| Compound | Symmetry | Case | Theory | Remark | Total spin moment m_s of the cell [μ_B] | Maximum spin magnetic moment on a single atom [μ_B] |
|---|---|---|---|---|---|---|
| triclinic SiGe | P1 | neutral Ge monovacancy (site 3 of 7), calculated in a cell of 28 atoms | DFT (r2SCAN) | doubtful: the moment doesn't fit the electron count, so bands are partly filled on this k-mesh | 0.665 | 0.155 |
| hexagonal MgGd3AlS7 | P63 | neutral Gd monovacancy, calculated in a cell of 24 atoms | DFT-PBEsol | doubtful | 33.23 | 6.919 |